formula	symmetry	case	theory	remark	result	observed
15R-silicon carbide	R3m, #160	V_Si× (site 2 of 5), silicon-rich, 70 atoms/cell	SevenNet-l3i5 (machine-learned potential)	-	E_form 6.32 eV	-
monoclinic Bi₂Sb₂Se₃Te₃	Cm, #8	-	DFT-HSE06	-	calculated electronic band gap 0.37 eV	-
tetragonal ScNi₂Si₂ (scandium nickel silicide)	I4/mmm, #139	V_Ni×, 25-atom supercell, referenced to the pure elements	PET-OMat-S (machine-learned potential)	-	E_form 1.40 eV	-
trigonal Cd₂SeTe	P3m1, #156	(11-20) facet, 6.7 Å thick film	HSE06@PBE	-	calculated electronic band gap 2.46 eV	-
tetragonal tetrapalladium sulfide	P-42₁c, #114	-	CHGNet 0.3.0 (machine-learned potential)	-	mean atomic volume 15.4 Å3/atom	-
orthorhombic intermetallic Fe₂CoNi	Pmma, #51	-	MACE-MPA-0 (machine-learned potential)	without LO-TO splitting	maximum zone-center phonon frequency (no LO-TO splitting) 229 1/cm	-
monoclinic CrMoSiGe	P2₁, #4	(001) facet, 4.8 Å thick film	DFT-PBE	-	surface energy σ 1.59 J/m²	-
zinc blende gallium phosphide	-	-	SevenNet-0 (machine-learned potential)	-	polycrystalline longitudinal sound velocity 5.188 km/s; shear sound speed (polycrystalline) 2.619 km/s; θ_D from elastic constants 317.5 K	longitudinal speed of sound = 6.33 km/s, transverse speed of sound = 3.75 km/s, Debye temperature = 445 K (zincblende)